Computed values

| Compound | Space group | Case | experimental value | Functional | Result |
|---|---|---|---|---|---|
| BaCoNi4As3 | No. 63 | - | - | r²SCAN | density 7.81 g cm⁻³; ΔE vs. competing phases 48 meV per atom; cohesive energy per atom 4.26 eV atom⁻¹; total density of states (TDOS) at EF 0.60 per eV per atom |
| DyOs4B4 | P42/n | - | - | GGA-PBE | density 14.05 g cm⁻³; ΔE vs. competing phases 15 meV per atom; total density of states (TDOS) at EF 0.81 per eV per atom |
| Na3AlCr2O6 | No. 12 | - | - | r²SCAN+U | density 4.13 g cm⁻³; ΔE vs. competing phases 12 meV per atom |
| La2BiI | No. 166 | - | - | r²SCAN | density 6.16 g cm⁻³; cohesive energy per atom 4.08 eV atom⁻¹; total density of states (TDOS) at EF 0.37 per eV per atom |
| Nb2V4O13 | No. 8 | - | - | r²SCAN | density 4.24 g cm⁻³; ΔE vs. competing phases 35 meV per atom; cohesive energy per atom 6.30 eV atom⁻¹; total density of states (TDOS) at EF 0.13 per eV per atom |
| KCaF3 | No. 62 | - | KCaF3 (Pnma): density = 2.67 g/cm³ (single crystal, laser host, lightly Yb-doped) | GGA-PBE | density 2.62 g cm⁻³; ΔE vs. competing phases -18 meV per atom; cohesive energy per atom 4.71 eV atom⁻¹ |
| ZrTi2Sn | No. 131 | spin-unpolarized | - | r²SCAN | density 6.53 g cm⁻³; cohesive energy per atom 4.87 eV atom⁻¹; total density of states (TDOS) at EF 1.612 per eV per atom |
| VRuBe2 | I4/mmm | no spin | - | r²SCAN | density 6.62 g cm⁻³; cohesive energy per atom 4.79 eV atom⁻¹; total density of states (TDOS) at EF 0.46 per eV per atom |